First-principles data

| Formula | System | Functional | Remark | Result |
|---|---|---|---|---|
| aqueous cleavage of the Ge-Ge bond of GeH2(GeH3)-GeH3 (a cluster model of germanium) by acid hydrolysis with H3O⁺ | 3 further explicit waters, etchant at 1 mol/L, direct path with no adduct | r2SCAN-D4/SMD//B3LYP-D4 | this method missed its lab check; the change with temperature is unreliable; ωB97M-V's barriers for Ge and SiGe are far above those from measured etch rates | log₁₀(k_TST/s⁻¹) per bond (80 °C, [etchant] = 1 M) -15.6; log₁₀(k_TST/s⁻¹) per bond (160 °C, [etchant] = 1 M) -12.0 |
| cleavage of the Zr-O bond in Zr(OH)3-OSi(OH)3 (a model cluster for Zr silicate) by aqueous H3PO4 | 3 further explicit waters, etchant at 1 mol/L, a path on which the metal first binds the new group | ωB97M-V/C-PCM//B3LYP-D4 | this method missed its lab check; the change with temperature is unreliable; the metal has fewer neighbors than in many solids, so may react far more easily than its film; the metal may hold too few waters; ωB97M-V's barriers on metals are below measured ones; forms with a further bridge, which can be much lower, were left out | log₁₀(k_TST/s⁻¹) per bond (80 °C, [etchant] = 1 M) 4.3; log₁₀(k_TST/s⁻¹) per bond (160 °C, [etchant] = 1 M) 5.8 |
| Ga-P bond breaking by HF(aq) in GaP modeled as a Ga(OH)2(H2O)-PH2 cluster | 1 further explicit water, etchant at 1 mol/L, a path on which the metal first binds the new group | ωB97M-V/C-PCM//B3LYP-D4 | this method missed its lab check; the change with temperature is unreliable; the metal has fewer neighbors than in many solids, so may react far more easily than its film; the metal may hold too few waters; ωB97M-V's barriers on metals are below measured ones | log₁₀(k_TST/s⁻¹) per bond (80 °C, [etchant] = 1 M) 2.1 |
| the aqueous cleavage of the Si-O bond of Si(OH)-O at a corner of the prism Si6O9, on the edge between its two triangles, whose other corners bear H (a cluster model of SiO2) by water | 3 further explicit waters, in pure water, associative path | ωB97M-V/C-PCM//B3LYP-D4 | this method missed its lab check; the change with temperature is unreliable | common logarithm of the transition-state theory (TST) rate per bond per second in pure water at 80 °C -4.0; common logarithm of the transition-state theory (TST) rate per bond per second in pure water at 160 °C -2.6 |